{"formula": "Cd3ZnTe4", "sg": "Pmm2", "xc": "HSE", "remark": "without LO-TO splitting", "highest optical phonon frequency at Γ [cm⁻¹]": 169}
{"formula": "Cd2SnPbPSb3", "sg": "P1", "xc": "r²SCAN", "remark": "without LO-TO splitting", "highest optical phonon frequency at Γ [cm⁻¹]": 296}
{"formula": "trigonal Zn4SSeTe2", "sg": "P3m1, No. 156", "xc": "GGA-PBEsol", "remark": "without LO-TO splitting", "highest optical phonon frequency at Γ [cm⁻¹]": 303}
{"formula": "rhombohedral K3TaSeTe3", "sg": "R3m, No. 160", "xc": "GGA-PBEsol", "remark": "without LO-TO splitting", "highest optical phonon frequency at Γ [cm⁻¹]": 278}